DFT-r2SCAN predicts that an Ag dopant on a Ga site in beta-gallia [No. 12] (charge +2, on the Ga site with 6 O at 1.94 to 2.07 Å, atom: Ga with 4 O at 1.83 to 1.89 Å, 3.4 Å from the defect) has a ground-state Bader charge of Ga of 1.92 e and a Bader charge difference Δq of Ga (defective minus pristine crystal) of 0.01 e.